Calculated properties

| crystal | case | functional | remark | binding energy of occupied level 1 counted down from the HOMO, degenerate levels counted once [eV] | binding energy of occupied level 2 counted down from the HOMO, degenerate levels counted once [eV] | binding energy of occupied level 3 counted down from the HOMO, degenerate levels counted once [eV] | binding energy of occupied level 4 counted down from the HOMO, degenerate levels counted once [eV] | binding energy of occupied level 5 counted down from the HOMO, degenerate levels counted once [eV] | binding energy of occupied level 6 counted down from the HOMO, degenerate levels counted once [eV] |
|---|---|---|---|---|---|---|---|---|---|
| gaseous RuOF4 | name: tetrafluorooxoruthenium | G0W0@ωB97X-D3(BJ)//ωB97X-D3(BJ) | not checked against measurements | 12.4 | 14.5 | 15.0 | 15.4 | 16.0 | 16.6 |
| gaseous NiF3 | name: nickel trifluoride | G0W0@ωB97X-D3(BJ)//ωB97X-D3(BJ) | not checked against measurements | 14.2 | 14.3 | 14.3 | 14.9 | 15.2 | 15.4 |
| gaseous Ni(CO)(PF3) | name: carbonyl(trifluorophosphine)nickel | G0W0@ωB97X-D3(BJ)//ωB97X-D3(BJ) | not checked against measurements | 7.9 | 8.0 | 8.2 | 8.2 | 8.5 | 13.1 |
| gaseous SF2 | name: sulfur difluoride | G0W0@ωB97X-D3(BJ)//ωB97X-D3(BJ) | - | 10.2 | 15.4 | 16.1 | 16.7 | 17.9 | 18.3 |